Simulation summary

1. lacunar spinel GaV4Se8 (F-43m), (100) surface, ending in 4 Se over 2 V: r2SCAN surface energy 0.14 J/m^2
2. FeSi-type manganese monosilicide, (111)-oriented surface, terminated by Si over 3 Mn: r2SCAN workfunction 4.84 eV
3. Cd4BeSe5 (I-4), In on Cd's site, in the growth that favours it most: r2SCAN+rVV10 with HSE06 band edges ΔH_f (E_F = E_VBM + E_g/2) -0.26 eV
4. TlTaS3 (No. 62), S on the Tl site: r2SCAN with HSE06 band edges (remark: further charges may be stable) E(2+/3+) - E_VBM 0.32 eV, E_CBM - E(2+/3+) 0.77 eV, E(1+/2+) - E_VBM 0.42 eV, E_CBM - E(1+/2+) 0.67 eV
5. Ca3Cu2Zn2As4 (P-3m1), Mg on Cu's site, in the growth that favours it most: r2SCAN with HSE06 band edges ΔE_f(q = +1) with the Fermi energy at the VBM 1.44 eV, ΔE_f(q = 0) with the Fermi energy at the VBM 2.10 eV
6. kotoite-type cadmium orthoborate, (011)-oriented surface, terminated by O over CdO, from the bulk band edges: HSE06 electron affinity χ 3.28 eV
7. AlxGa1−xN (x = 0.367) (No. 186), random solid solution: r2SCAN mean separation between nearest-neighbor aluminum and nitrogen atoms 1.90 angstrom, mean separation between nearest-neighbor gallium and nitrogen atoms 1.95 angstrom
8. Ruddlesden-Popper Sr2TiO4 (I4/mmm), (101) surface, ending in half a plane of O over Sr: r2SCAN computed electronic band gap of the surface 2.43 eV